MoSi2(110) surface step SiH2F2(a) → SiH2F(a) + F(a) (tetragonal phase, Mo/Si-terminated) | optB88-vdW//rev-vdW-DF2 (remark: the same calculation in rev-vdW-DF2 missed its lab check; it probably has a faster way to split) | activation barrier relative to the adsorbed reactant: 0.72 eV | energy of the activated complex relative to the reactant in the gas phase: -0.41 eV
CH3CH* fragmentation step giving CH3* + CH* on an Ir(111) slab | RPBE//rev-vdW-DF2 (remark: not checked against measurements) | surface reaction energy ΔE, each adsorbate in its own cell: -0.43 eV
c-diindium trioxide, Sc-for-In substitution, charge +1, spin 1/2, on the In site with 6 O at a mean 2.19 Å, about C1 symmetry, nucleus: O with 4 In at 2.12 to 2.30 Å, 2.74 Å from the atom with the most spin | DD-PBE0 on HSE06 geometries | isotropic ¹⁷O hyperfine constant A_iso: -9.76 MHz | axial component of the ¹⁷O hyperfine tensor, (A∥ − A_iso)/2: -17.0 MHz | quadrupolar coupling constant χ of oxygen-17: -1.78 MHz | Voronoi spin population of the atom: 0.097 electrons
Si dangling bond (backed by three N) near the interface of SiO2 on Si3N4 (model 2), 2.3 Å into the amorphous Si3N4 from interface 1, Fermi level at the VBM of amorphous Si3N4, against H2 molecules | r2SCAN (remark: one site in one model; not checked against measurements) | defect formation energy from the H-passivated site, charge state +1: 1.05 eV | defect formation energy from the H-passivated site, charge state 0: 1.72 eV | defect formation energy from the H-passivated site, charge state -1: 3.84 eV
methylated amorphous SiO2 with 2.8 Si-CH3/nm² and 1.4 OH/nm² (model of SiOCH), reaction O-H* + HfCpCl3 → O-Hf(C5H5)Cl2* + HCl (HfCpCl3 = trichloro(cyclopentadienyl)hafnium), 1.45 nm² cell | r²SCAN+rVV10 (remark: one patch of a glass that a learned potential made; the slab may have a lower form) | length of the Hf-O bond created by the reaction, measured in the product: 1.93 angstrom
MgAg2In [Fm-3m], (001) top surface, current along [110], single crystal with fully diffuse surfaces | r²SCAN + a Boltzmann size-effect model (remark: not checked against measurements; its bulk resistivity comes from a calculation that missed its lab check; the lattice has imaginary phonons at 295 K in one or more functionals) | ρ_film (5 nm, 295 K): 18.0 μΩ·cm | ρ_film (10 nm, 295 K): 12.8 μΩ·cm | ρ_film (20 nm, 295 K): 9.67 μΩ·cm
methylated silica glass (SiCOH) with three Si atoms for every two methyl groups (simulation cell Si27C18O45H54), one HF molecule, at one cell's lowest site, centred 2.61 Å from the nearest atom of the undisturbed glass, closest contact H to O 1.69 Å | r²SCAN+rVV10 (remark: not checked against measurements; the glass is a bond-switching model) | gas insertion energy E_ins (w.r.t. the free gas, negative for binding): -0.54 eV | ZPE correction to E_sol: 0.07 eV
amorphous In-Ga-Zn-O (In:Ga:Zn = 2:1:1), Zn atom (bonded to 4 O at 1.89 to 2.05 Å), defect-free, quenched sample 7 | r2SCAN (remark: such values missed their lab check; a learned potential made the glass) | electric quadrupole interaction constant C_Q(⁶⁷Zn): 24.4 MHz | asymmetry parameter η of the electric field gradient tensor: 0.51
gas-phase dissociation GaMe2(NH3) → GaMe(NH3) + CH3 | ωB97M-V//ωB97X-D3(BJ) (remark: not checked against measurements) | dissociation energy at 0 K: 1.60 eV
near-interface N dangling bond with two Si back bonds for Si3N4 on polar-oriented GaN, 2.4 Å into the amorphous Si3N4 from interface 2, the N face, (000-1), of GaN against Si3N4, total charge 0, reaction: N• + H2 → N-H + H | r²SCAN + transition-state theory with a kT/h prefactor (remark: one path at one site in one model; the released atom ends up bonded, not free; not checked against measurements) | base-10 logarithm of the zero-point-corrected forward rate in s⁻¹ at 125 °C: 3.2 | base-10 logarithm of the zero-point-corrected forward rate in s⁻¹ at 400 °C: 7.4
the aqueous cleavage of the Ga-P bond of GaCl2(H2O)-PH2 (a cluster model of GaP) by acid hydrolysis with H3O⁺, 3 further explicit waters, etchant at 1 mol/L, hydrolysis | PBE0-D3(BJ)/SMD//B3LYP-D4 (remark: this method missed its lab check; includes the metal's uptake of water; the metal may hold too few waters) | relative Gibbs energy of the pre-reactive complex (25 °C, separated reactants as zero): 18.7 kJ mol⁻¹ | Gibbs energy at 25 °C of the hydrogen-transfer transition state TS1 with respect to the infinitely separated reactants: 44.5 kJ mol⁻¹ | Gibbs energy of the reaction intermediate referenced to the infinitely separated reactants (bond still intact, nothing newly coordinated to the metal except water, 25 °C): 16.5 kJ mol⁻¹ | relative free energy of TS2 at 25 °C (Ga-P cleavage, separated reactants taken as zero): 22.2 kJ mol⁻¹ | Gibbs free energy of the product complex relative to the separated reactants at 25 °C: 8.7 kJ mol⁻¹
gaseous TeO2Br2, name: dibromodioxotellurium | ωB97M-V without VV10//ωB97X-D3(BJ) (remark: not checked against measurements) | rotationally averaged electronic polarisability in the static limit: 13.5 Å3